Formula; Case; Method; Remark; Result
dehydrated a-SiO2 (strained, exposed Si sites, 1.4 free OH nm⁻²); "surface O atom (bonded to H and Si, and to Al of the adsorbate; level with the adsorbate-free surface's top heavy atom) beside intact adsorbed AlEt3, θ = 0.69 nm⁻²"; r2SCAN+rVV10; "one small patch, and a learned potential made the glass; the surface is metastable, as it has a lower form; at best metastable, as a reacted form is lower"; "O-H bond distance 0.97 Å; O-Si bond distance 1.67 Å; bond length between surface O and adsorbate Al 2.05 Å"
GaAs(110) (clean surface); "O atom (in OH; bonded to H, and to Ga of the surface) of the adsorbed product of the step H2O → OH* + H* (H2O dissociates at a bond to H), θ = 0.74 nm⁻²"; r2SCAN+rVV10; the product may have lower forms; "O-H bond distance 0.96 Å; O–Ga(surf) bond length 1.80 Å; z − z(top heavy atom of the adsorbate-free surface) 1.3 Å"
hydroxylated (001) surface of monoclinic HfO2 with 7.6 bridging OH groups per nm²; "surface O atom (bonded to H and 2 Hf; donating an H bond to O; 0.2 Å below the adsorbate-free surface's top heavy atom) beside the adsorbed product of the step O-HfCl3* + H2O → O-HfCl2(OH)* + HCl (earlier: HfCl4 binds at O-H and loses Cl as HCl), θ = 0.95 nm⁻²"; r2SCAN+rVV10; the product may have lower forms; "O-H bond distance 0.99 Å; smallest bond length d(O–Hf) 2.11 Å; length of the longest oxygen–hafnium bond 2.16 Å; H-bond distance between its own H and the accepting O atom 1.74 Å"
hydroxylated (001) face of anatase-phase TiO2 bearing 4.7 terminal OH groups per square nanometer; "surface O atom (bonded to H and Ti, and to In of the adsorbate; donating an H bond to O; 0.1 Å below the adsorbate-free surface's top heavy atom) beside intact adsorbed InMe3, θ = 0.78 nm⁻²"; r2SCAN+rVV10; the real surface's full reconstruction is left out; "O-H bond distance 1.01 Å; O-Ti bond distance 1.81 Å; bond length between surface O and adsorbate In 2.35 Å; H-bond distance between its own H and the accepting O atom 1.51 Å"
hydroxylated wz-ZnO(0001) (5.6 μ-OH nm⁻²); "surface O atom (bonded to H and 2 Zn; 0.1 Å above the adsorbate-free surface's top heavy atom; one of 2 alike) beside the adsorbed product of the step O-H* + Hf(NMe2)4 → O-Hf(NMe2)3* + HNMe2, θ = 0.92 nm⁻²"; r2SCAN+rVV10; "the slab has an unscreened polarization field; the product may have lower forms"; "O-H bond distance 0.97 Å; smallest bond length d(O–Zn) 2.02 Å; length of the longest oxygen–zinc bond 2.03 Å"
amorphous Al2O3 with 7.2 OH per nm²; "surface O atom (bonded to H and 2 Al, and to Hf of the adsorbate; donating an H bond to O; 1.3 Å below the adsorbate-free surface's top heavy atom) beside intact adsorbed Hf(OiPr)4, coverage 0.45 per nm²"; r2SCAN+rVV10; "one small patch, and a learned potential made the glass; the surface is metastable, as it has a lower form"; "O-H bond distance 1.00 Å; smallest bond length d(O–Al) 1.86 Å; length of the longest oxygen–aluminum bond 1.94 Å; bond length between surface O and adsorbate Hf 2.39 Å; H-bond distance between its own H and the accepting O atom 1.73 Å"
adsorbate-free Ir (111) facet; O atom (bonded to H and C, and to Ir of the surface) of intact adsorbed tBuOH, θ = 0.98 nm⁻²; r2SCAN+rVV10; -; "O-H bond distance 0.97 Å; O-C bond distance 1.48 Å; O–Ir(surf) bond length 2.24 Å; z − z(top heavy atom of the adsorbate-free surface) 2.3 Å"
bare Ta(110); "O atom (in OH; bonded to H, and to 3 Ta of the surface; one of 2 alike) of reacted H2O2 (split into 2 × OH (on Ta)), coverage 0.81 per nm²"; r2SCAN+rVV10; other products may be lower; "O-H bond distance 0.96 Å; min. O-Ta bond length (to surface) 2.18 Å; longest O–Ta bond length to the surface 2.23 Å; z − z(top heavy atom of the adsorbate-free surface) 1.4 Å"
rutile SnO2(110) hydroxylated to 4.7 terminal OH and 4.7 bridging OH per nm²; "O atom (in CH4GaO; bonded to H and Ga; accepting an H bond from O, donating an H bond to O) of the adsorbed product of the step O-GaMe2* + H2O → O-GaMe(OH)* + CH4 (earlier: GaMe3 binds at O-H and loses Me as CH4), θ = 0.78 nm⁻²"; r2SCAN+rVV10; the product may have lower forms; "O-H bond distance 0.99 Å; O-Ga bond distance 1.84 Å; d(H···A) of the H-bond accepted from O 1.35 Å; H-bond distance between its own H and the accepting O atom 1.69 Å; z − z(top heavy atom of the adsorbate-free surface) 1.1 Å"
bare W(110); "O atom (in OH; bonded to H, and to 2 W of the surface; donating an H bond to O) of reacted BuPO3H2 (split into C4H10O2P (on W) and OH (on W)), coverage 0.67 per nm²"; r2SCAN+rVV10; other products may be lower; "O-H bond distance 0.98 Å; min. O-W bond length (to surface) 2.11 Å; longest O–W bond length to the surface 2.12 Å; H-bond distance between its own H and the accepting O atom 1.87 Å; z − z(top heavy atom of the adsorbate-free surface) 1.6 Å"
hydroxylated (0001) surface of hexagonal La2O3 with 10.0 OH groups per nm²; "surface O atom (bonded to H and 2 La, and to Zn of the adsorbate; level with the adsorbate-free surface's top heavy atom; one of 3 alike) beside the adsorbed product of the step O-H* + ZnEt2 → O-ZnEt* + C2H6, θ = 0.83 nm⁻²"; r2SCAN+rVV10; "one of several forms of this termination; the surface is metastable, as it has a lower form; the product may have lower forms"; "O-H bond distance 0.96 Å; smallest bond length d(O–La) 2.49 Å; length of the longest oxygen–lanthanum bond 2.59 Å; bond length between surface O and adsorbate Zn 2.04 Å"
a-InGaZnO4 (6.9 OH/nm²); "surface O atom (bonded to H and Ga, and to Zr of the adsorbate; donating an H bond to O; 1.4 Å below the adsorbate-free surface's top heavy atom) beside the adsorbed product of the step O-Zr(NMe2)3* + H2O → O-Zr(NMe2)2(OH)* + HNMe2 (earlier: Zr(NMe2)4 binds at O-H and loses NMe2 as HNMe2), θ = 0.86 nm⁻²"; r2SCAN+rVV10; "one small patch, and a learned potential made the glass; the surface is metastable, as it has a lower form; the product may have lower forms"; "O-H bond distance 0.97 Å; O-Ga bond distance 2.01 Å; bond length between surface O and adsorbate Zr 2.16 Å; H-bond distance between its own H and the accepting O atom 2.11 Å"